We ran AFQMC on Ga2STe2 in Cm and found that its cohesive energy per atom is 3.244 eV atom⁻¹. When Ge2N2O in Cc is calculated with AFQMC, the cohesive energy per atom is 4.754 eV atom⁻¹.